Computed values

Within RPBE + dilute-defect thermodynamics, titanium trialuminide (Al₃Ti) (space group I4/mmm, tetragonal) (tetragonal D0_22, Ti excess of 0.2 at.%) (remark: the same calculation in r2SCAN missed its lab check on diffusion in compounds) is found to have a total effective activation energy (vacancy formation plus migration) for diffusion perpendicular to the c axis by Al vacancies at 300 °C of 2.59 eV, a total effective activation energy (vacancy formation plus migration) for diffusion perpendicular to the c axis by Ti vacancies at 300 °C of 4.82 eV, an Arrhenius activation energy of D_⊥c for the Al antisite-vacancy pair at 300 °C, including defect formation and migration of 7.59 eV, an Arrhenius activation energy of D_⊥c for the Ti antisite-vacancy pair at 300 °C, including defect formation and migration of 2.80 eV, a Q_2V,eff (⟂ c, 300 °C), E_f,2V + E_m,2V of 4.98 eV and an effective activation energy of diffusion perpendicular to the c axis at 300 °C, Al interstitial mechanism, formation and migration included of 3.43 eV.

An O atom (neighbours Ga at 1.82 Å (which has 4 O), Zn at 1.97 Å (4 O), Zn at 2.03 Å (4 O); H at 2.29 Å; 2.29 Å from the defect) at an O vacancy holding one H (charge -1; as H on metal; the missing O was bonded to 3 In; nearest metals In at 1.6 Å, In at 1.9 Å, In at 2.1 Å, Zn at 3.0 Å and Zn at 3.3 Å) in InGaZnO₄ (amorphous, low density, 4.75 g/cm³) was studied in r2SCAN (remark: such values missed their lab check; a learned potential made the glass; it may ionize in a larger cell; metals trap two of the electrons, and in HSE06 such forms are almost never as stable as charge +1; the sign means little, as η is near 1), where its NQCC C_Q for ¹⁷O equals 5.20 MHz and its quadrupole asymmetry parameter η equals 0.86.